DFT results

Task: estimate the PBEsol result for Na2RuBr6 [Fm-3m].
Answer: net magnetic moment μ 0.22 μB per atom

Q: What does WC give for In1 Mn1 Sn1 [I4mm, #107]?
A: The net magnetic moment μ is 1.13 μB per atom.

Task: estimate the PBEsol result for CsVSe2 [C2/c].
Answer: net magnetic moment μ 0.11 μB per atom

Measurements on unstrained MnCo2Sn (Fm-3m) find a saturation moment per atom of 1.27 μB.
Q: What does HSE06 give for L21 MnCo<sub>2</sub>Sn (+3.38% shear, axes [110] and [001])?
A: The net magnetic moment μ is 1.86 μB per atom.

Q: What does r²SCAN give for Bi3 Co5 Mn3 Ru1 [Imm2, #44]?
A: The net magnetic moment μ is 1.43 μB per atom.

Q: What does PBEsol give for Al4 Co3 Sc1 [Im-3m, #229]?
A: The net magnetic moment μ is 0.07 μB per atom.

When GdRu2 (phase not stated) is measured, the saturation moment per atom is 2.12 μB.
Task: estimate the PBEsol result for GdRu2 [Fd-3m] (remark: not the ground state).
Answer: net magnetic moment μ 0.00 μB per atom

Q: What does r2SCAN+rVV10 give for Ni2GeO4 [Fd-3m] (+2% biaxial strain in the (001) plane, other dimensions held)?
A: The net magnetic moment μ is 0.57 μB per atom.

Task: estimate the AM05 result for MnRu2Sn [P4/mmm].
Answer: net magnetic moment μ 0.78 μB per atom

Task: estimate the optB88-vdW result for Hf1 Ru4 V3 [P4/mmm, #123].
Answer: net magnetic moment μ 0.24 μB per atom

Task: estimate the r²SCAN result for Mo1 Se6 Ti1 V2 [R3, #146] (remark: doubtful).
Answer: net magnetic moment μ 0.21 μB per atom

Q: What does WC give for Ru2W3CN4 [P3m1]?
A: The net magnetic moment μ is 0.05 μB per atom.